rhombohedral Li₄Y₃SbS₈ (R3̄m) was studied in r²SCAN, where its hole effective mass in the ab plane equals 0.55 m_e and its hole effective mass along the c axis equals 1.1 m_e.